| Crystal | Method | D(E) averaged from about 0.2 eV below to about 0.2 eV above EF [states/eV per atom] | ⟨vF⟩ [10⁵ m/s] |
|---|---|---|---|
| tetragonal VIr | r2SCAN | 1.018 | 4.639 |